DFT results

formula  space group  system  functional  remark  result  measured
InN2Sc  No. 59  -  DFT (LDA)  -  lattice constant a 3.221 Å; lattice constant b 4.534 Å; lattice constant c 6.355 Å; density 6.720 g/cm³; mean distance to the nearest neighbour 2.222 Å; mean distance from In to its 6 nearest neighbours 2.294 Å  -
Mo4SSe7  -  V(Se)^{×} (site 1 of 3) in a sheet, 36-atom supercell  DFT-PBE  doubtful  electron affinity 4.23 eV  -
C  -  sheet  r2SCAN+D3(BJ)  -  work function 4.27 eV  -
indium antimonide  No. 44  (100) surface, thickness t = 8.4 Å  DFT-PBEsol  -  work function 4.45 eV  InSb (zincblende, F-43m): work function = 4.8 eV (300 K)